compound	symmetry	functional	remark	highest-frequency Γ mode without LO–TO splitting [cm-1]
ZnFeIrO6	P-31c	r2SCAN+U	without LO-TO splitting	701
InCr5S8	C2/m	r²SCAN	has imaginary modes; without LO-TO splitting	379